Computed values

KGaO2 [I-42d, tetragonal] | rev-vdW-DF2 | crystal density: 3.85 g/cm^3 | energy relative to competing phases: -124 meV per atom [experiment: KGaO2 (Pbca): density 3.78 g/cm³]
Sc3TiAs4 [R-3m, rhombohedral] | r2SCAN meta-GGA (remark: the magnetic order is undecided) | magnetic moment: 0.0 μ_B/atom
Sm5Ag2Sb [I4/mcm, tetragonal] | r²SCAN+rVV10 | crystal density: 8.17 g/cm^3 | energy relative to competing phases: 30 meV per atom | DOS at the Fermi level: 0.99 per eV per atom
TlDy15O23(O2) [P1, triclinic] | r2SCAN meta-GGA | energy relative to competing phases: 25 meV per atom
In36GaBi35O [Cm], (001) surface | r2SCAN meta-GGA | H2O adsorption energy ΔE_ads in the molecular state from r2SCAN: -0.49 eV
AlSiSe [R-3m] | HSE06 hybrid DFT | computed band gap: 1.8 eV
Li2NdCuOSeS [P4/nmm, tetragonal] | r²SCAN+rVV10 | crystal density: 5.01 g/cm^3 | energy relative to competing phases: 60 meV per atom
Sc2Ta3Ge4 [Pnma] | r2SCAN meta-GGA | computed band gap: 0.0 eV